{"formula": "yttrium iron platinum silicide Y2FePt3Si4", "sg": "P-4m2, no. 115", "xc": "SevenNet-l3i5 (machine-learned potential)", "remark": "without LO-TO splitting", "highest zone-center phonon [cm⁻¹]": 392}
{"formula": "intermetallic MnCu2Ga", "sg": "Fm-3m, no. 225", "case": "started as Fm-3m", "xc": "GGA-PBEsol", "lowest optical phonon at the zone centre (negative if imaginary) [cm⁻¹]": 157.9}
{"formula": "Ag6AsPS8", "sg": "Pm, no. 6", "xc": "PBE0", "calculated band gap [eV]": 2.54}
{"formula": "intermetallic Nb3V", "sg": "Cmcm, no. 63", "xc": "SevenNet-0 (machine-learned potential)", "lowest optical phonon at the zone centre (negative if imaginary) [cm⁻¹]": 60.02}
{"formula": "magnesium zirconium nitride MgZr4N5", "sg": "Immm, no. 71", "case": "+3% biaxial strain in the (001) plane, other dimensions held", "xc": "r²SCAN", "calculated band gap [eV]": 0.00}
{"formula": "Na2AsGeH", "sg": "P21/m", "xc": "mBEEF", "calculated smallest direct gap [eV]": 1.113}
{"formula": "Zr2Pt6B", "sg": "Fm-3m", "case": "on the lattice of V2Pt6B", "xc": "r2SCAN+SOC", "density of states within about 0.2 eV of the Fermi level [states/eV per atom]": 1.022}
{"formula": "ordered Cd0.125Hg0.375Zn0.5Te", "sg": "P3m1, no. 156", "xc": "r2SCAN+rVV10", "volume [Å³ per atom]": 31.3}
{"formula": "BaCa2Pb", "sg": "Cmcm", "xc": "MACE-MPA-0 (machine-learned potential)", "remark": "doubtful: it relaxed to a cell whose proportions differ from the given one's by over 8%", "shear modulus (Hill average) [GPa]": 12.54, "Young's modulus (Hill average) [GPa]": 31.83, "Poisson's ratio (Hill average)": 0.269, "longitudinal speed of sound in a polycrystal [km/s]": 3.034, "transverse speed of sound in a polycrystal [km/s]": 1.706, "elastic Debye temperature [K]": 164.0}
{"formula": "nickel vanadium oxide Ni2V2O7", "sg": "C2/c, no. 15", "xc": "r²SCAN", "remark": "not the ground state", "calculated band gap [eV]": 1.40}
{"formula": "Hf4ZrN4", "sg": "I4/m", "case": "-1.5% biaxial strain in the (001) plane, other dimensions held", "xc": "HSE", "energy relative to the unstrained cell [meV/atom]": 10.51, "mean in-plane stress, positive in tension [GPa]": -8.877}
{"formula": "BaRuPF", "sg": "P4/nmm, no. 129", "xc": "GGA-PBEsol", "density of states within about 0.2 eV of the Fermi level [states/eV per atom]": 0.287}
{"formula": "niobium chromium germanide Nb3Cr3Ge2", "sg": "R32, no. 155", "xc": "PET-OMat-S (machine-learned potential)", "elastic constant C44 [GPa]": 79.78, "Poisson's ratio (Hill average)": 0.318, "longitudinal speed of sound in a polycrystal [km/s]": 5.931, "transverse speed of sound in a polycrystal [km/s]": 3.065, "elastic Debye temperature [K]": 416.8}
{"formula": "SnH3Br", "sg": "Cmc21, no. 36", "xc": "LDA", "formation energy [eV per atom]": -0.16}
{"formula": "In3Ga4P3Sb4", "sg": "R3m, no. 160", "case": "+1.5% uniaxial strain along [0001]", "xc": "PET-MAD-S 1.6 (machine-learned potential)", "volume [Å³ per atom]": 27.8}
{"formula": "gadolinium cobalt germanide GdCoGe3", "sg": "Pmn21, no. 31", "xc": "PET-OMat-S (machine-learned potential)", "remark": "without LO-TO splitting", "highest zone-center phonon [cm⁻¹]": 312}